Computed values

Task: estimate the ωB97X-D3(BJ) result for gaseous GaCl2(dmae)⁺ (doublet, cation of: dichloro(2-dimethylaminoethoxo)gallium).
Answer: maximum Cl-Ga-N angle 113 degrees, min ∠Cl-Ga-O 100 degrees, maximum Cl-Ga-O angle 109 degrees and N-Ga-O bond angle 84 degrees